First-principles data

Crystal; Symmetry; Method; Mixing energy relative to InAl3AsSb3 and InAl3PSb3 in the Pm structure [meV/atom]
In2Al6AsPSb6; Cm; DFT-HSE06; 0.157